First-principles data

phosphorus atom replacing selenium in a free-standing 2H-WSe2 monolayer was studied in rev-vdW-DF2 (remark: not checked against measurements), where its formation energy when neutral (from black P and solid Se) equals 1.40 eV. Within rev-vdW-DF2, potassium adatom on free-standing single-layer 1T-SnS2 (remark: depends on the cell's size; not checked against measurements) is found to have an E_form (neutral, bcc K reference) of -2.03 eV. an adatom of S on free-standing monolayer 1T-PtS2 was studied in r²SCAN+rVV10 (remark: depends on the cell's size; not checked against measurements), where its formation energy of the neutral defect relative to α-S equals 0.65 eV, its defect formation energy in the neutral charge state, Pt-rich limit equals 1.20 eV and its defect formation energy in the neutral charge state, S-rich limit equals 0.65 eV. aluminum atom replacing molybdenum in a free-standing 2H-MoTe2 monolayer was studied in rev-vdW-DF2 (remark: not checked against measurements), where its formation energy in the neutral charge state with chemical potentials from fcc Al and bcc Mo equals 2.26 eV.